Calculated properties

| compound | system | functional | Wiberg bond index of the Si–Sb bond to the leaving group | IAO partial charge of the central Si [e] | IAO charge on the leaving Sb [e] |
|---|---|---|---|---|---|
| second intermediate in the aqueous oxidation of the Si-Sb bond of SiH2(OH)-SbH2 (a cluster model of antimony-doped silicon) by peracetic acid | 3 further explicit waters, etchant at 1 mol/L, multistep oxidation; at this point: with the bond whole after the oxidant has split | ωB97M-V/SMD//B3LYP-D4 | 0.69 | 1.02 | 1.13 |
| the second transition state in the aqueous cleavage of the Si-Sb bond of SiH2(OH)-SbH2 (a cluster model of antimony-doped silicon) by F⁻ | 3 further explicit waters, etchant at 1 mol/L, associative path; at this point: Si-Sb breaks | ωB97M-V/SMD//B3LYP-D4 | 0.34 | 1.29 | -0.48 |